Computed values

r²SCAN gives AlPdMg$_{2}$ (P6$_{3}$/mmc) a formation energy of -0.51 eV per atom.

TM gives Ga$_{2}$Te$_{5}$ (Cmc2$_{1}$) (remark: doubtful: it includes the strain energy of another functional's geometry) a formation energy of -0.24 eV per atom.

r2SCAN+D3(BJ) gives ZnTiMg (P4/nmm) a formation energy of -0.11 eV per atom.

HSE predicts that Ir$_{8}$V (I4/mmm) (remark: doubtful: it includes the strain energy of another functional's geometry) has a formation energy of -0.24 eV per atom.

vdW-DF2 gives BaSiTe$_{3}$ (P-1) (remark: doubtful: it includes the strain energy of another functional's geometry) a formation energy of -0.70 eV per atom.

GGA-PBEsol gives pseudobrookite TiSc$_{2}$O$_{5}$ a formation energy of -3.45 eV per atom.

SG4 predicts that PbAg$_{2}$Br$_{4}$ (C2/m) (remark: doubtful: it includes the strain energy of another functional's geometry) has a formation energy of -0.57 eV per atom.

r²SCAN gives GaLiSi (F-43m) a formation energy of -0.21 eV per atom.

PET-OMAD-S (machine-learned potential) gives MoW$_{2}$ZrSe$_{5}$S$_{3}$ (Pm) (remark: doubtful: it includes the strain energy of another functional's geometry) a formation energy of -0.82 eV per atom.

PET-OMAD-S (machine-learned potential) gives ZnPtSr$_{2}$ (P2$_{1}$/m) a formation energy of -0.55 eV per atom.

GGA-PBEsol predicts that RhGa4Al (I4/mcm) has a formation energy of -0.38 eV per atom.

r²SCAN predicts that AgCuLa$_{2}$Ba$_{2}$O$_{8}$ (Amm2) has a formation energy of -2.35 eV per atom.

r²SCAN predicts that Cu$_{4}$Mg$_{2}$SiGeS$_{6}$Se$_{2}$ (Cm) has a formation energy of -0.75 eV per atom.

OFR2 gives AlNiIrY$_{2}$ (Imm2) (remark: doubtful: it includes the strain energy of another functional's geometry) a formation energy of -0.76 eV per atom.

BEEF-vdW gives Pd6Zn2B (Fm-3m) (remark: doubtful: it includes the strain energy of another functional's geometry) a formation energy of -0.37 eV per atom.

DFT-LDA predicts that Ag5Se2S (Imm2) (remark: doubtful: it includes the strain energy of another functional's geometry) has a formation energy of 0.01 eV per atom.

N12 predicts that TaHf$_{4}$N$_{4}$ (I4/m) (remark: doubtful: it includes the strain energy of another functional's geometry) has a formation energy of -1.46 eV per atom.

GGA-PBEsol predicts that Cu$_{4}$FeSe$_{2}$S$_{2}$ (Fmm2) has a formation energy of -0.23 eV per atom.

DFT-LDA predicts that RhSeI (P2$_{1}$/m) (remark: doubtful: it relaxed to a cell whose proportions differ from the given one's by over 8%) has a formation energy of -0.51 eV per atom.

SevenNet-0 (machine-learned potential) predicts that CuSrSeF (P4/nmm) has a formation energy of -2.03 eV per atom.

HSE gives Ga$_{4}$AgCa (C2/m) (remark: doubtful: it includes the strain energy of another functional's geometry) a formation energy of -0.24 eV per atom.

PET-OMat-S (machine-learned potential) predicts that HgZn2S3 (P21) has a formation energy of -0.56 eV per atom.

WC gives Pd2Pb (Pnma) (remark: doubtful: it includes the strain energy of another functional's geometry) a formation energy of -0.20 eV per atom.

Experimentally, LaMg3 (Fm-3m) has a formation enthalpy of -12.9 kcal/mol, or -0.14 eV/atom (298 K). GGA-PBEsol gives LaMg$_{3}$ (P6$_{3}$/mmc) a formation energy of -0.08 eV per atom.